Calculated properties

ThCoH4 (space group No. 216) was studied in r²SCAN, where its cohesion energy equals 3.64 eV/atom. LiCoNiAl4 (space group No. 123) was studied in r²SCAN, where its cohesion energy equals 4.00 eV/atom and its density of states at the Fermi energy equals 0.48 per eV per atom. Within r²SCAN, HgSn5 (space group No. 191) is found to have a cohesion energy of 2.67 eV/atom and a density of states at the Fermi energy of 0.435 per eV per atom. Within r²SCAN, potassium cyanate (KOCN) (space group No. 38) is found to have a cohesion energy of 5.04 eV/atom.